Computed values

Calculations on LaSb5O12 in R-3m (-1.2% biaxial strain in the (0001) plane) with revPBE yield a strain energy of 2.771 meV per atom and a mean in-plane normal stress in the tension-positive convention of -2.456 GPa.

With SevenNet-l3i5+D3(BJ) (machine-learned potential), we obtain for orthorhombic Ba$_2$TiSnO$_6$ in Amm2 (-1% strain applied along the [001] axis) a strain energy of 0.840 meV per atom and a uniaxial stress (tension positive) of -1.966 GPa.

With r2SCAN meta-GGA, we obtain for monoclinic W$_3$MoGeSi$_7$ in Cm ((001) biaxial strain, ε = +2.4%) (remark: doubtful) a strain energy of 24.29 meV per atom.

Calculations on monoclinic ordered NiSi$_{0.25}$Ge$_{0.75}$ in Pm (under biaxial strain of -2.4% in the (100) plane, other dimensions fixed) with PET-OMAD-S (machine-learned potential) yield a strain energy of 15.56 meV per atom and a mean in-plane normal stress in the tension-positive convention of -8.663 GPa.

With PET-OMat-S (machine-learned potential), we obtain for tetragonal DyCeFe$_2$Si$_2$ in P4mm ((001) biaxial strain, ε = +1%) a strain energy of 2.265 meV per atom and a mean in-plane normal stress in the tension-positive convention of 2.009 GPa.

Calculations on InP (under biaxial strain of +2% in the (001) plane, other dimensions fixed) with Vashishta (force field) yield a strain energy of 9.461 meV per atom and a mean in-plane normal stress in the tension-positive convention of 2.851 GPa.

Calculations on cubic Pb$_2$HfTiO$_6$ in Fm-3m (+1.2% strain applied along the [110] axis) with DFT (PBEsol) yield a strain energy of 0.508 meV per atom and a uniaxial stress (tension positive) of 1.521 GPa.

With DFT (PBEsol), we obtain for monoclinic KO$_3$Cl in P2$_1$/m (shear strain of +2.25% between the [100] and [010] directions) a strain energy of 0.420 meV per atom and a shear stress τ of 0.344 GPa.

Calculations on In8P7As in R3 (-3.6% uniaxial strain along [0001]) with GFN1-xTB (tight binding) yield a strain energy of 7.662 meV per atom and a uniaxial stress (tension positive) of -2.707 GPa.

With PET-OMAD-S+D3(BJ) (machine-learned potential), we obtain for trigonal ordered In$_{0.25}$Ga$_{0.75}$Te in P3m1 (under biaxial strain of +1.6% in the (0001) plane, other dimensions fixed) a strain energy of 4.003 meV per atom and a mean in-plane normal stress in the tension-positive convention of 1.352 GPa.

Calculations on CuAu-ordered Ga2AsSb in P-4m2 (+1.2% biaxial strain in the (001) plane) with r²SCAN+SOC yield a strain energy of 2.355 meV per atom and a mean in-plane normal stress in the tension-positive convention of 1.200 GPa.

Calculations on orthorhombic PdNiGe$_2$ in Pmn2$_1$ ((001) biaxial strain, ε = -3.6%) with PET-OMat-S (machine-learned potential) yield a strain energy of 20.76 meV per atom and a mean in-plane normal stress in the tension-positive convention of -6.021 GPa.